Nb4MnFe5Al2 (Amm2); MS1; DOS within ~0.4 eV of EF 0.721 states/eV per atom; spin polarization near EF 20.86 %; max. atomic spin moment ms 2.251 Bohr magnetons